Computed values

Crystal, Space group, Case, Functional, Result, experiment
Ni4GeSi3, "Pm, monoclinic", -, r2SCAN+rVV10, electronic density of states near the Fermi level (within about 0.2 eV) 0.248 states/eV per atom, -
VWSSe3, "P3m1, trigonal", -, DFT-LDA, electronic density of states near the Fermi level (within about 0.2 eV) 0.446 states/eV per atom; electron spin polarization in an energy window around EF -8.39 %; highest spin moment of any atom 0.442 Bohr magnetons, -
fcc nickel, -, -, WC, electronic density of states near the Fermi level (within about 0.2 eV) 1.714 states/eV per atom; average vF 2.789 10⁵ m/s; electron spin polarization in an energy window around EF -79.33 %; highest spin moment of any atom 0.659 Bohr magnetons, "ordered moment 0.6 μB (fcc, for Ni, 0 K, neutron diffraction)"
SrPb3, Pm-3m, +1% biaxial strain in the (111) plane, SCAN, electronic density of states near the Fermi level (within about 0.2 eV) 0.338 states/eV per atom; strain energy per atom 1.545 meV per atom; avg. in-plane stress (+ = tension) 0.772 GPa, -
WZrSiN, "R3m, rhombohedral", -, WC, electronic density of states near the Fermi level (within about 0.2 eV) 0.636 states/eV per atom; average vF 3.413 10⁵ m/s, -
Ta, Fm-3m, -, DFT (PBE), electronic density of states near the Fermi level (within about 0.2 eV) 1.224 states/eV per atom; average vF 5.531 10⁵ m/s; structural energy difference ΔE relative to the bcc phase 239.6 meV per atom, -
Sr2MnReSb4, I-4m2, on the lattice of Sr2MnReBi4, DFT-LDA, electronic density of states near the Fermi level (within about 0.2 eV) 0.536 states/eV per atom; electron spin polarization in an energy window around EF -26.21 %; highest spin moment of any atom 3.023 Bohr magnetons, -
W2Ta, "Fmmm, orthorhombic", -2% uniaxial strain along [100], DFT (PBEsol), electronic density of states near the Fermi level (within about 0.2 eV) 0.433 states/eV per atom; average vF 8.079 10⁵ m/s; strain energy per atom 7.613 meV per atom; tension-positive uniaxial stress -7.558 GPa, -
ReBeN2, "P63/mmc, hexagonal", -, TPSS, electronic density of states near the Fermi level (within about 0.2 eV) 0.511 states/eV per atom, -
TiZrRuN3, "P3m1, trigonal", -, PW91, electronic density of states near the Fermi level (within about 0.2 eV) 0.386 states/eV per atom, -
InCo6ScN2, "P4/mmm, tetragonal", -, DFT (r2SCAN), electronic density of states near the Fermi level (within about 0.2 eV) 0.311 states/eV per atom; electron spin polarization in an energy window around EF -45.93 %; highest spin moment of any atom 1.274 Bohr magnetons, -
Al2TiScO6, "P-3m1, trigonal", -, DFT (PBEsol), electronic density of states near the Fermi level (within about 0.2 eV) 0.184 states/eV per atom; electron spin polarization in an energy window around EF 99.67 %; highest spin moment of any atom 0.849 Bohr magnetons, -
Ru3Ta, "Pm-3m, cubic", +0.5% uniaxial strain along [110], DFT (r2SCAN), electronic density of states near the Fermi level (within about 0.2 eV) 1.061 states/eV per atom; average vF 5.042 10⁵ m/s, -
Bi2Hf3S3, "P-62m, hexagonal", -, MS2, electronic density of states near the Fermi level (within about 0.2 eV) 0.226 states/eV per atom, -
TaWGe2Si2, "P4/mmm, tetragonal", -, DFT (PBE), electronic density of states near the Fermi level (within about 0.2 eV) 0.243 states/eV per atom, -
C40 tantalum disilicide, "P6422, hexagonal", "+3% uniaxial strain along [1-100], other dimensions held", DFT (PBE), electronic density of states near the Fermi level (within about 0.2 eV) 0.344 states/eV per atom, -